Calculated properties

Crystal & Symmetry & Functional & Result \\
\hline
Ni$_2$RhPtGe$_2$ & P4mm & r²SCAN & elastic tensor component C$_{11}$ 255 GPa; elastic tensor component C$_{12}$ 182 GPa; elastic tensor component C$_{13}$ 168 GPa; elastic tensor component C$_{33}$ 341 GPa; elastic tensor component C$_{44}$ 56.9 GPa; elastic tensor component C$_{66}$ 95.7 GPa \\
ZnScInS$_3$ & Cmcm & r²SCAN & elastic tensor component C$_{11}$ 96.1 GPa; elastic tensor component C$_{12}$ 20.3 GPa; elastic tensor component C$_{13}$ 17.9 GPa; elastic tensor component C$_{22}$ 47.1 GPa; elastic tensor component C$_{23}$ 12.0 GPa; elastic tensor component C$_{33}$ 99.6 GPa \\
Y$_8$Ag$_2$Zn & C2/m & r²SCAN & elastic tensor component C$_{11}$ 84.7 GPa; elastic tensor component C$_{12}$ 31.7 GPa; elastic tensor component C$_{13}$ 37.2 GPa; elastic tensor component C$_{22}$ 91.8 GPa; elastic tensor component C$_{23}$ 35.1 GPa; elastic tensor component C$_{33}$ 80.2 GPa \\
C$_{11}$H$_9$F$_2$NO$_2$ & P-1 & r²SCAN+rVV10 & elastic tensor component C$_{24}$ -1.3 GPa; elastic tensor component C$_{25}$ -3.0 GPa; elastic tensor component C$_{26}$ 1.0 GPa; elastic tensor component C$_{34}$ -10.1 GPa; elastic tensor component C$_{35}$ 3.5 GPa; elastic tensor component C$_{36}$ 0.1 GPa \\
RbNaHfF6 & P-31c & r²SCAN & elastic tensor component C$_{11}$ 41.7 GPa; elastic tensor component C$_{12}$ 23.4 GPa; elastic tensor component C$_{13}$ 15.0 GPa; elastic tensor component C$_{33}$ 23.1 GPa; elastic tensor component C$_{44}$ 12.4 GPa; elastic tensor component C$_{15}$ 4.4 GPa \\
Nb$_3$Se$_4$ & C2/m & r²SCAN & elastic tensor component C$_{46}$ 13.1 GPa \\
ZnMoO$_4$ (zinc molybdate) & C2/c & r²SCAN+rVV10 & elastic tensor component C$_{11}$ 234 GPa; elastic tensor component C$_{12}$ 28.3 GPa; elastic tensor component C$_{13}$ 119 GPa; elastic tensor component C$_{22}$ 42.8 GPa; elastic tensor component C$_{23}$ 32.4 GPa; elastic tensor component C$_{33}$ 168 GPa \\
MgInGa$_6$ & P4/mmm & r²SCAN & elastic tensor component C$_{11}$ 67.3 GPa; elastic tensor component C$_{12}$ 48.7 GPa; elastic tensor component C$_{13}$ 49.6 GPa; elastic tensor component C$_{33}$ 69.4 GPa; elastic tensor component C$_{44}$ -0.2 GPa; elastic tensor component C$_{66}$ 11.6 GPa \\